DFT results

Within HSE06 ΔSCF on r2SCAN+rVV10 geometries, a Hf atom (in C8H13HfO; bonded to O and 6 C, and to O of the surface) of the adsorbed product of the step O-H* + Hf(MeCp)2Me(OMe) → O-Hf(MeCp)Me(OMe)* + MeCpH on silanol-terminated SiO2 (α-cristobalite, (101) face) with 4.9 single ≡Si–OH sites per nm² (0.61 nm⁻² coverage) (remark: its lab check passed, but had no case like this; its calibration, in a metal, may not carry over; the product may have lower forms; less sure for a transition metal in a compound) is found to have a core-level Hf 4f7/2 binding energy (from the vacuum level of the adsorbate-free surface, calibrated to one measured line) of 21.47 eV.

A Zn atom (neighbours O at 1.92, 1.94, 1.97 and 2.02 Å; nearest metal Zn at 2.93 Å; 4.67 Å from the defect) at an O vacancy (charge +1; the missing O was bonded to 3 Ga; nearest metals Ga at 1.7 Å, Ga at 2.7 Å, Ga at 3.2 Å, Zn at 3.3 Å and Zn at 3.4 Å) in a-In–Ga–Zn–O with cation ratio In:Ga:Zn = 1:2:1 was studied in HSE06 on r2SCAN geometries (remark: not checked against measurements; a learned potential made the glass; the isotropic part lacks core polarization; this form is never the stable one in HSE06), where its isotropic ⁶⁷Zn hyperfine coupling equals 14.6 MHz, its principal ⁶⁷Zn hyperfine value (smallest in size) equals 14.0 MHz, its principal ⁶⁷Zn hyperfine value (middle in size) equals 14.1 MHz and its principal ⁶⁷Zn hyperfine value (largest in size) equals 15.7 MHz.

Within HSE06 on r2SCAN geometries, an O atom (bonded to 1 In, 1 Ga and 1 Zn at 1.81 to 2.14 Å) in InGaZnO4 (amorphous, quench rate = 270 K/ps) (quenched sample no. 6, free of defects) (remark: such values missed their lab check; a learned potential made the glass) is found to have a quadrupole coupling C_Q of ¹⁷O of -4.22 MHz.

Within r2SCAN+rVV10, a free-standing (101) film of 4 cation layers cut from polar orthorhombic (Pca21) Hf0.5Zr0.5O2 (polar axis c, Hf and Zr in alternate planes, with 1 × (F⁻ added on the positive face and O replaced by F on the negative face) per 37 Å² cell) (remark: not checked against measurements) is found to have a mean bond length of F bound to 1 cation (at the polarization's positive face) of 1.94 Å, a mean Bader charge of F bound to 1 cation (at the polarization's positive face) of -0.73 e, a mean bond length of O bound to 3 cations (at the polarization's positive face) of 2.14 Å and a mean Bader charge of O bound to 3 cations (at the polarization's positive face) of -1.30 e.

WSi2 (C11b), (501)[010] symmetric tilt grain boundary was studied in DFT (PBEsol) (remark: not checked against measurements), where its work of separation equals 4.17 J/m².

Within ωB97M-V/SMD//B3LYP-D4, the second transition state in the aqueous oxidation of the Si-Ge bond of Si(OSiH3)3-GeH3 (a cluster model of SiGe under its native oxide) by H2O2 (3 further explicit waters, etchant at 1 mol/L, multistep oxidation; at this point: Ge-O forms, Si-Ge breaks, O-O breaks and 2 H transfers) is found to have a Si-Ge Wiberg bond order (bond to the leaving group) of 0.74, an intrinsic atomic orbital charge on the central Si of 1.58 e and an intrinsic atomic orbital charge on the leaving Ge of 0.09 e.

A Zn atom (bonded to 4 O; to 5 O without the defect; 3.50 Å from the defect) at an O vacancy holding one H (charge -1; as H on metal; the missing O was bonded to 2 In and 1 Ga; nearest metals In at 1.9 Å, Ga at 2.1 Å, In at 2.3 Å, Zn at 2.7 Å and Zn at 3.2 Å) in amorphous In-Ga-Zn oxide (In:Ga:Zn = 2:1:1) was studied in LAK on r2SCAN geometries (remark: such values missed their lab check; a learned potential made the glass; it may ionize in a larger cell; metals trap two of the electrons, and in HSE06 such forms are almost never as stable as charge +1), where its quadrupole coupling C_Q of ⁶⁷Zn equals 38.5 MHz.

Within r2SCAN + T-matrix and Boltzmann transport, silicon-site platinum in zinc-blende Ge0.5Si0.5 (modeled as ordered, uncharged defects at 1E20/cm³) (remark: this method missed its lab check; may not be converged in the phonon mesh; rough, as its electronic state depends on the k-points; the real, disordered material conducts heat much less well; rough, as an atom is too loosely held to be harmonic) is found to have a reduction of the lattice thermal conductivity at 300 K of 87 % and an added thermal resistivity at 300 K of 51 m K/kW.

Within ωB97M-V/SMD//B3LYP-D4 with no outer waters, the aqueous conversion of [Ru(P2O7)(H2O)4]⁻ (octahedral, doublet, ligand bound by 2 phosphoryl O) to [Ru(H2P2O7)(OH)2(H2O)2]⁻ (octahedral, doublet, ligand bound by 2 phosphoryl O, protonated at phosphoryl O ×2) (balanced by liquid water; ligand, in any protonation state: pyrophosphate) (remark: not checked against measurements) is found to have a standard Gibbs energy change at 25 °C of 2.4 kJ/mol.

The reaction [C4H10O3P]H* + Hf(NMe2)4 → [C4H10O3P]Hf(NMe2)3* + HNMe2 (Hf(NMe2)4 = tetrakis(dimethylamido)hafnium) at a full inhibitor layer of butylphosphonic acid (bound by BuPO3H2 + OH* → PC4H10O3* + H2O; 4.5 per nm²), less one molecule per cell, on monoclinic ZrO2(-111), hydroxylated (4.5 bridging OH per nm²) (supercell area 1.33 nm², p_gas = 10 Pa) was studied in transition-state theory on r2SCAN+rVV10 (remark: not checked against measurements; a chelated product may be lower; the reference layer relaxed to a lower form; with estimated vibrations), where its Arrhenius activation energy of desorption of the gaseous product (250 °C) equals 0.84 eV, its log10 of the prefactor of desorption of the gaseous product in s⁻¹ (250 °C) equals 19.5 and its log10 of the rate constant of desorption of the gaseous product in s⁻¹ (250 °C) equals 11.4.

Within r2SCAN meta-GGA, Si migration by the vacancy mechanism in Rh [Fm-3m] (path: the lowest for long-range travel, on Rh's site, paired with a vacancy of Rh) is found to have a migration barrier of 1.15 eV.

the aqueous cleavage of the Si-Ge bond of Si(OSiH3)3-GeH3 (a cluster model of SiGe under its native oxide) by HF (3 extra explicit H2O, [etchant] = 1 M, associative pathway) was studied in ωB97M-V/SMD//B3LYP-D4 (remark: this method missed its lab check; a structure keeps a stray imaginary mode), where its Gibbs energy of the second intermediate relative to the separated reactants (with the bond broken and a new group on the center, 25 °C) equals 36.4 kJ/mol.